Simulation summary

[DFT-r2SCAN] a Si vacancy with added 3 H near the interface of Si4O5N2 on Si(001), 1.0 Å into the Si from interface 1 (remark: one site in one model; its rebonding leaves an atom further out short of a bond; not checked against measurements): binding energy (positive if bound) relative to 3 free H atoms (charge +2 before and after) = 7.85 eV